Computed values

formula & symmetry & case & functional & remark & result \\
\hline
BaPtAs2 & Cmcm & geometry optimized at the r²SCAN level, axis convention c < a < b & HSE06 + Boltzmann transport with a constant mean free path & the same calculation in r2SCAN missed its lab check; so anisotropic that a polycrystal's value can lie far from the mean & low-field Hall coefficient R0 for H ∥ a at T = 295 K -5.89 ×10⁻¹⁰ m³/C; ordinary low-field Hall coefficient RH for B ∥ b at 295 K (negative for electrons) 1.97 ×10⁻¹⁰ m³/C; ordinary Hall coefficient R0 in the low-field limit (T = 295 K, H ∥ c, negative for electrons) 12.4 ×10⁻¹⁰ m³/C; directional mean of the ordinary Hall coefficient for ωcτ ≪ 1 at 295 K (RH < 0 for electrons) 2.83 ×10⁻¹⁰ m³/C \\
the reaction Mo(CO)6(g) + 2 SiH4(g) → MoSi2(s) + 6 CO(g) + 4 H2(g) & - & - & optB88-vdW//rev-vdW-DF2 & this method missed its lab check, putting depositions too far uphill & reaction energy without zero-point or thermal corrections 3.69 eV; free energy change of the reaction at 200 °C, 1 bar of each gas -1.06 eV; free energy change of the reaction at 300 °C, 1 bar of each gas -1.95 eV; free energy change of the reaction at 400 °C, 1 bar of each gas -2.85 eV \\
amorphous SiO2 surface bearing 4.1 OH groups per nm² & - & reaction O-H* + Ir(acac)3 → O-Ir(acac)2* + Hacac (Ir(acac)3 = tris(acetylacetonato)iridium) at a full inhibitor layer of (dimethylamino)trimethylsilane (bound by SiMe3(NMe2) + H* → SiC3H9* + C2H7N; 2.8 per nm²), lateral cell area: 1.45 nm² & rev-vdW-DF2//r2SCAN+rVV10 & not checked against measurements; from a constrained structure, not a true saddle; one patch of a glass that a learned potential made; the slab has a lower form & saddle-point energy relative to the isolated reactants 4.22 eV \\
Hf0.5Zr0.5O2 (polar orthorhombic Pca2₁) doped with Sc on 6.25% of the cation sublattice and charge-balanced by vacancies on 1.56% of O sites & - & (001) film, εxx = εyy = -3%, single SQS cell (Hf15Zr15Sc2O63), lowest unconstrained switching pathway found, 32 f.u. switched & GGA-PBEsol & not checked against measurements; the path passes a structure below both polar states & switching barrier Eb 24.4 meV per formula unit \\